| Crystal | Symmetry | System | Theory | Remark | Result |
|---|---|---|---|---|---|
| titanium disilicide (TiSi2) | #70 | freestanding 0.87-nm-thick (111)-oriented thin film, cell setting a shortest and c longest, 14 layers thick, Si termination top and bottom with the cut 0.28 Å above the next Si layer, ordered adsorbed F at 4.4 nm⁻² on the top side only | PBEsol on rescaled r2SCAN geometries | not checked against measurements; for the clean film: partly reconstructed from the ideal cut | [E(slab + n F) − E(slab) − (n/2) E(F2)]/n without ZPE -3.84 eV |
| initially clean Au(111) after adsorption of 3.4 Cl atoms per nm² | - | removal of one surface atom as Au(g), 0.87 nm² slab cell | r2SCAN+rVV10 | not checked against measurements; an upper bound | E_rem, lowest value among the sites found, any ligands sourced from the surface 4.02 eV |
| zirconium trialuminide (ZrAl3) | #139 | (101) cleavage, Strukturbericht D0₂₃, split between atomic layers 0.49 Å apart, Al outer layer on both fracture surfaces | r2SCAN | - | decohesion stress at 1.05 Å opening without atomic relaxation 21.2 GPa; decohesion stress at 1.4 Å opening without atomic relaxation 15.2 GPa; decohesion stress at 1.9 Å opening without atomic relaxation 8.06 GPa; decohesion stress at 2.6 Å opening without atomic relaxation 3.27 GPa; decohesion stress at 3.6 Å opening without atomic relaxation 1.18 GPa |
| amorphous LaAlO3 | - | reaction Al-O + H2O → Al-OH + H-O of one molecule with one Al-O bond, at one 1.71 Å bond picked for a low transition state, with the attacked Al bonded to 4 O, and the leaving O to 1 Al and 2 La at angles of 128° and 130° to the bond | transition-state theory on r2SCAN+rVV10 | not checked against measurements; a learned potential made the glass; other bonds change too; the search is unsure in glasses with a metal; includes the molecule's move from another atom, where it may react more easily; rough, as the saddle's unstable mode wasn't resolved; the attacked bond doesn't fully break; no tunnelling or back reaction | log10 of the first-order rate constant in s⁻¹ at 400 °C for a molecule adjacent to the bond 10.8; log10 of the first-order rate constant in s⁻¹ at 900 °C for a molecule adjacent to the bond 11.7 |
| dangling bond on an N atom bonded to three Ga, near the Al2SiO5–GaN(0001) interface | - | 1.0 Å into the GaN from interface 2, the N face, (000-1), of GaN against Al2SiO5, total charge 0, reaction: N-H + H′2 → N-H′ + HH′ | r2SCAN | one path at one site in one model; not checked against measurements | E(initial) w.r.t. isolated passivated site (q = 0) + gas-phase H2 0.14 eV; transition state (TS) energy with the non-interacting neutral passivated defect and H2 gas molecule as the reference 2.29 eV; final-state energy relative to the isolated neutral passivated site and gas-phase H2 0.14 eV |
| alpha-quartz silica | #154 | S-F pair (S_O–F_i), charge 0, spin 1/2, about C1 symmetry, nucleus: O with 2 Si at 1.60 to 1.61 Å, 2.65 Å from the atom with the most spin | r2SCAN on HSE06 geometries | - | ¹⁷O C_Q -5.23 MHz; Voronoi spin population of the atom 0.071 electrons |
| amorphous In-Zn mixed oxide with a molar In-to-Zn ratio of 1:2 | - | O atom (neighbours Zn at 2.00 Å (which has 3 O), In at 2.14 Å (5 O), In at 2.22 Å (5 O), Zn at 2.23 Å (5 O), Zn at 2.24 Å (5 O); 2.85 Å from the defect) at an O vacancy with one H 2.7 Å away (charge 0; as H on metal; the missing O was bonded to 1 In and 3 Zn; the metals nearest to the vacant site are Zn at 1.8 Å, Zn at 1.9 Å, Zn at 1.9 Å, In at 2.6 Å and In at 2.9 Å) | LAK on r2SCAN geometries | a learned potential made the glass; it may ionize in a larger cell; this form is never the stable one in HSE06 | s contribution to the local spin moment in the PAW sphere 0.004 electrons; p-projected spin density integrated over the atomic PAW sphere 0.042 electrons |
| ferroelectric orthorhombic hafnium oxide | - | Mg-Ti pair (Mg_Hf–Ti_Hf), charge -1, spin 1/2, about C1 symmetry, nucleus: Hf with 7 O at 2.02 to 2.25 Å, 2.25 Å from the atom with the most spin | r2SCAN on HSE06 geometries | this charge is never the stable one; the electron may be partly the host's own | Voronoi spin population of the atom -0.010 electrons |
| gas-phase formation of HfH3Cl and SiH3Cl from HfH2Cl2 and SiH4 via ligand exchange | - | - | transition-state theory with Eckart tunneling on PBE0-D3(BJ)//ωB97X-D3(BJ) | not checked against measurements | log₁₀ of the rate coefficient in cm³ molecule⁻¹ s⁻¹ at 100 °C in the high-pressure limit -27.8; log₁₀ of the rate coefficient in cm³ molecule⁻¹ s⁻¹ at 200 °C in the high-pressure limit -24.5; log₁₀ of the rate coefficient in cm³ molecule⁻¹ s⁻¹ at 300 °C in the high-pressure limit -22.6; log₁₀ of the rate coefficient in cm³ molecule⁻¹ s⁻¹ at 400 °C in the high-pressure limit -21.2 |
| SiH3N(CH3)2 on the Co/Si-terminated CoSi(100) surface at an initial Si adatom coverage of 13.7 nm⁻² | - | slab cell with a surface area of 1.17 nm² | optB88-vdW//rev-vdW-DF2 | the same calculation in rev-vdW-DF2 missed its lab check on clean surfaces; an adsorbed state may be short-lived; it may split as it lands; it binds differently on the clean surface | change in adsorbate binding energy from the clean surface (positive = weakened, negative = strengthened) 0.97 eV |
| gaseous Ir(C2H4)(CO) | - | name: carbonyl(ethylene)iridium | G0W0@ωB97X-D3(BJ)//ωB97X-D3(BJ) | not checked against measurements | binding energy of occupied level 1 counted down from the HOMO, degenerate levels counted once 7.7 eV; binding energy of occupied level 2 counted down from the HOMO, degenerate levels counted once 8.2 eV; binding energy of occupied level 3 counted down from the HOMO, degenerate levels counted once 8.5 eV; binding energy of occupied level 4 counted down from the HOMO, degenerate levels counted once 8.6 eV; binding energy of occupied level 5 counted down from the HOMO, degenerate levels counted once 9.1 eV; binding energy of occupied level 6 counted down from the HOMO, degenerate levels counted once 9.2 eV |
| reaction Rh(C2H4)2(Cp)* → Rh(C2H4)(Cp)* + C2H4* on Rh(111) precovered with 12.7 H per nm² | - | slab cell with a surface area of 1.57 nm² | harmonic transition-state theory on RPBE//rev-vdW-DF2 | any barrier to entering the layer is left out; only an estimate, as no saddle converged; may be too fast, as any rise to the separated fragments isn't counted | log10 of the reactive sticking coefficient at 300 °C, neglecting site blocking by the layer -16.1 |